{"formula": "gaseous CF3C≡CH", "case": "name: 3,3,3-trifluoropropyne", "xc": "binary-encounter-Bethe (BEB) theory on G0W0 levels//ωB97X-D3(BJ)", "remark": "not checked against measurements", "Maxwellian electron-impact ionization rate coefficient at T_e = 2 eV [m³/s]": 6.1e-17, "Maxwellian electron-impact ionization rate coefficient at T_e = 3 eV [m³/s]": 7.1e-16, "Maxwellian electron-impact ionization rate coefficient at T_e = 5 eV [m³/s]": 6.2e-15, "Maxwellian electron-impact ionization rate coefficient at T_e = 10 eV [m³/s]": 4.2e-14}
{"formula": "initially bare rutile TiO2(110), after adsorbing 5.2 HBr per nm²", "case": "removal of one surface atom as H2O(g), 1.15 nm² cell", "xc": "r2SCAN+rVV10", "remark": "not checked against measurements; a rebuilt layer, which a real surface needn't reach; an upper bound; sensitive to the slab's thickness", "energy of removal at the most favourable site found, using surface ligands where any are needed [eV]": 1.15}
{"formula": "a shorted capacitor of wurtzite Al0.67Sc0.33N (0001) between Pt(111) electrodes", "case": "8 cation planes thick, ordered alloy with zigzag chains of the rarer cation, fcc Pt strained to fit the film, abrupt single-domain model, with Ta in place of the metal of the electrode's first plane at its top interface", "xc": "spin-polarized r2SCAN+rVV10 on geometries relaxed without spin", "remark": "not checked against measurements; an electrode reconstructed", "energy of the up-polarized state relative to the down-polarized state [J m⁻²]": 2.35}
{"formula": "diamond(100)-(2×1) surface with H on both atoms of every dimer, one each, following adsorption of 2.0 HF per nm²", "case": "removal of one surface atom as CH2(g), 1.01 nm² surface cell", "xc": "rev-vdW-DF2//r2SCAN+rVV10", "remark": "not checked against measurements; a rebuilt layer, which a real surface needn't reach; an upper bound", "energy of removal at the most favourable site found, using surface ligands where any are needed [eV]": 5.99}
{"formula": "Ge", "sg": "Fd-3m", "case": "interstitial Ge at the perfect screw dislocation, Burgers vector 1/2⟨110⟩, line along ⟨110⟩, core structure: glide set, reconstructed with a double period, one defect per 16.1 Å of line", "xc": "r2SCAN", "remark": "this method missed its lab check in Si; the clean core has a lower form", "binding energy to the dislocation (positive = attractive) at a Fermi level 0.05 eV above the VBM [eV]": 2.33, "binding energy to the dislocation (positive = attractive) at a Fermi level 0.15 eV above the VBM [eV]": 2.53}
{"formula": "rock-salt AlN co-doped with 4.17 at.% Mg and 4.17 at.% Ge (cation basis)", "case": "cell and ions relaxed to zero stress, single Al44Mg2Ge2N48 SQS cell", "xc": "PBEsol", "remark": "the same calculation in r2SCAN+rVV10 missed its lab check", "total energy difference with respect to the wurtzite phase [meV per formula unit]": 232.1}
{"formula": "intermediate in the aqueous cleavage of the B-O bond of B(OH)2-OSi(OH)3 (a cluster model of borosilicate glass) by water", "case": "1 further explicit water, in pure water, associative path; at this point: adduct", "xc": "ωB97M-V/SMD//B3LYP-D4", "Wiberg bond order between the central B and the leaving O": 0.80, "net atomic charge of the boron centre from intrinsic atomic orbitals [e]": 0.91, "net atomic charge of the leaving O from IAO population analysis [e]": -0.91}
{"formula": "InP (110) surface, otherwise clean", "case": "reaction AsH2* → AsH* + H* (decomposition of an adsorbed fragment; the group's H moves to a surface P atom that is three or more bonds from its site) at two bonded surface atoms (In-AsH2 and P-H), 1.47 nm² surface cell", "xc": "ωB97M-V//r2SCAN+rVV10", "remark": "not checked against measurements", "reaction energy, E(products) − E(reactants) [eV]": 0.77}
{"formula": "silicon vacancy close to the interface between a SiO2 overlayer and 4H-SiC(1-100)", "case": "at a depth of 3.7 Å in the 4H-SiC from interface 1, site bound to 4 C", "xc": "HISS", "remark": "one site in one model; one charge is only metastable; the same calculation in HSE06 missed its lab check", "position of the -3/-4 charge transition level relative to the valence-band maximum of 4H-SiC [eV]": 3.79}
{"formula": "an extra K atom in amorphous HfO2", "case": "charge +1, mean over cells' lowest sites", "xc": "r2SCAN", "remark": "this method missed its lab check; a learned potential made the glass", "distance from K to its nearest neighbor [Å]": 2.47}
{"formula": "reaction Ni(tmeda)Cl2* → NiCl2* + tmeda* on Ni(111)", "case": "tmeda: tetramethylethylenediamine", "xc": "harmonic transition-state theory on optB88-vdW//rev-vdW-DF2", "remark": "the same calculation in rev-vdW-DF2 missed its lab check on barriers; the barrier may be far too high, as the path may not begin at the reactant's lowest pose; it probably has a faster way to split; only an estimate, as no saddle converged", "log10 of the forward rate constant in s⁻¹ at 200 °C": 9.9, "log10 of the forward rate constant in s⁻¹ at 300 °C": 10.4, "log10 of the forward rate constant in s⁻¹ at 400 °C": 10.9, "log₁₀(k_−1/s⁻¹), reverse step, per site with θ = 1 for each reacting adsorbate, T = 300 °C": 6.9, "log₁₀ of the surface reaction probability per collision from the gas phase at 300 °C": 0.0}
{"formula": "a-In–Ga–Zn–O with cation ratio In:Ga:Zn = 2:1:3", "case": "Zn atom (bonded to 5 O at 1.94 to 2.16 Å), pristine structure from quench run 6", "xc": "r2SCAN with semicore states", "remark": "such values missed their lab check; a learned potential made the glass", "nuclear quadrupole coupling constant C_Q of ⁶⁷Zn [MHz]": -15.6}
{"formula": "bare 4H-SiC(11-20)", "case": "etch step CF3I(g) → CF2 (near the surface, with no covalent bond to it) + F (on 1 Si) + I (on 1 C and 1 Si) (CF3I breaking its C-I bond), 1.07 nm² cell", "xc": "r2SCAN+rVV10", "remark": "not checked against measurements", "barrier height measured from the adsorbed state [eV]": 0.31, "transition state energy with respect to the separated reactants [eV]": -0.72, "reverse barrier [eV]": 0.81}
{"formula": "(101)-oriented alpha-cristobalite SiO2 with a silanol number of 4.9 OH/nm2 (all single silanols)", "case": "reaction Y-O-H* + GaMe3 → Y-O-GaMe2* + CH4 (next cycle's ligand exchange; following O-H* + YCp3 → O-Y(C5H5)2* + CpH and then O-Y(C5H5)2* + H2O → O-Y(C5H5)(OH)* + CpH and then O-Y(C5H5)(OH)* + H2O → O-Y(OH)2* + CpH; the grafted Y is bonded to three O and one OH of the surface), 1.63 nm² supercell", "xc": "transition-state theory on RPBE//r2SCAN+rVV10", "remark": "r2SCAN+rVV10 missed its lab check on barriers; a surface group had already gained or lost an atom, unlike in the equation; the starting fragment isn't quite the equation's", "log10 surface reaction rate constant (s⁻¹, from the adsorbed state, 400 °C)": 5.4}
{"formula": "bare molybdenum (110) substrate", "case": "band of the antisymmetric Mo-N stretch of NH bonded to three Mo (the lower in wavenumber of 2 such; one mode per cell) at the reacting site after the step NH2* → NH* + H* (earlier: NH2 is adsorbed alone), cell area 1.1 nm²", "xc": "PBEsol", "remark": "the product may have lower forms", "avg. bond length (stretching bonds) [Å]": 2.094}
{"formula": "[InBr2(H2O)4]+ in water", "case": "singlet state, octahedral geometry", "xc": "B3LYP-D4/C-PCM with no outer waters", "bond length d(In-Br) [Å]": 2.577, "length of the shortest In–OH₂ bond [Å]": 2.276, "length of the longest indium–water bond [Å]": 2.288}